Simulation summary

formula	symmetry	functional	remark	result	measured
Mn(NH3)S	P21/m	r2SCAN+rVV10	-	E(lowest non-FM order) − E(FM) -221 meV per magnetic atom	-
Na2BeGe3	Pmm2	r2SCAN+rVV10	-	enthalpy of formation -0.08 eV per atom	-
PtLa2Si3	#69	r2SCAN	-	crystallographic density D_x 7.00 g/cm3; energy above the convex hull of competing phases -72 meV atom⁻¹; E_coh 5.69 eV per atom; density of states at the Fermi energy 0.62 per eV per atom	-
Na2SbBr5	#5	HSE06	-	calculated E_g 1.97 eV	-
zinc-blende FeAs	#216	r2SCAN	-	maximum magnetic moment on an individual atom 3.23 μB; spontaneous magnetization 0.00 T; magnitude of the spin polarisation of the Fermi-level density of states 0.0 %; E(lowest non-FM order) − E(FM) -334 meV per magnetic atom	FeAs (MnP type, Pnma): ordered moment 0.5 μB (for Fe, double-helical magnetic order)
MnP4	#15	r2SCAN+rVV10	-	crystallographic density D_x 4.00 g/cm3; energy above the convex hull of competing phases 27 meV atom⁻¹; E_coh 3.88 eV per atom; density of states at the Fermi energy 0.02 per eV per atom	MnP4 (monoclinic, eight-layer stacking variant, C2/c): density 4.09 g/cm³ (directly measured density)
VBaO3	#221	PBEsol+DMFT at 600 K, paramagnetic	-	m*/m_DFT from DMFT 1.7; γ_DMFT per f.u. 8.9 mJ/(mol K²); largest instantaneous local magnetic moment along one axis from DMFT 1.60 μB; largest screened local moment along one axis from paramagnetic DMFT 0.5 μB; DMFT gap in the paramagnetic phase 0.0 eV	-
AlNaTe2	#140	G0W0 with the Wannier-Mott model (from r2SCAN)	with the binding by the Wannier-Mott model	calculated G0W0+BSE optical gap 2.57 eV	-
Ga6MnSc2	#225	PBE	-	volume per atom 17.4 Å³ per atom	-
Tl3Ce	#221	r2SCAN	-	maximum magnetic moment on an individual atom 1.05 μB; spontaneous magnetization 0.12 T; magnitude of the spin polarisation of the Fermi-level density of states 14 %	-
InScRb2F6	#225	HSE06	-	calculated E_g 4.77 eV	-
scheelite-type KIO4	-	HSE06	-	calculated E_g 4.42 eV	-
LaNaS2	#194	r2SCAN+rVV10	-	volume per atom 25.8 Å³ per atom	-
NbInBa4O8	#141	r2SCAN	-	enthalpy of formation -2.90 eV per atom	-
Co7Ge	Im-3m	r2SCAN	-	magnetic moment per atom 1.61 μ_B/atom	-
Gd3Si5	#189	PBE	-	enthalpy of formation -0.69 eV per atom	-